First-principles data

| compound | symmetry | system | theory | a_iso(¹⁴N) [MHz] | ¹⁴N anisotropic hyperfine constant b (A∥ = a + 2b) [MHz] | ¹⁴N quadrupole coupling constant e²qQ/h [MHz] | asymmetry of the EFG tensor | net spin within the atom's Voronoi cell [electrons] | net s-electron spin within the atom's projector augmented-wave sphere [electrons] |
|---|---|---|---|---|---|---|---|---|---|
| wurtzite AlN | P63mc, no. 186 | germanium–vacancy complex (Ge(Al)–V(N)), charge -3, spin 1/2, about Cs symmetry, nucleus: N with 4 Al at 1.88 to 1.92 Å, 3.76 Å from the atom with the most spin, mean of 2 alike | HSE | 11.2 | 1.63 | 0.12 | 0.67 | 0.036 | 0.004 |